First-principles data

Compound & Space group & Case & Method & Result \\
\hline
BaPbTi2O6 & I4mm & - & r2SCAN & average volume per atom 13.0 Å³ per atom \\
Li4Pd2SnGe & R3m & - & r2SCAN+rVV10 & average volume per atom 14.6 Å³ per atom \\
Cu2HfI6 & P21/c & - & r2SCAN+D4 & average volume per atom 35.8 Å³ per atom \\
Ti2Si & I4/mcm & - & PBEsol & net magnetization 0.00 μB per atom \\
monoclinic CdTl3Br2Cl3 (10-1) & C2/m, #12 & - & r2SCAN+rVV10 & γ_surf 0.21 J/m2 \\
monoclinic BiK3O (110) & C2/m, #12 & - & r2SCAN+rVV10 & γ_surf 0.35 J/m2 \\
tetragonal Ni2CoTa & I4/mmm, #139 & - & r2SCAN & average volume per atom 12.1 Å³ per atom \\
orthorhombic Au17Ag9Gd & Imm2, #44 & - & r2SCAN & ρ 15.44 g/cm^3; E_compound − E_competing phases 54 meV/atom; cohesive energy 3.37 eV atom⁻¹; DOS at EF 0.30 per eV per atom \\
CaMg4O5 & I4/m & - & r2SCAN & ρ 3.51 g/cm^3; E_compound − E_competing phases 85 meV/atom; cohesive energy 5.25 eV atom⁻¹ \\
CoTeSe & Pca21 & (010) surface & PET-MAD & non-dissociative H2O adsorption energy for structures optimised and evaluated with a machine-learning interatomic potential -0.22 eV \\
tetragonal ordered CdTe0.5S0.5 & P-4m2, #115 & - & r2SCAN+rVV10 & formation energy from the elements -0.61 eV atom⁻¹ \\
orthorhombic Al2OsRu2Ti (100) & Cmmm, #65 & - & RPBE & RPBE adsorption energy of N -0.37 eV \\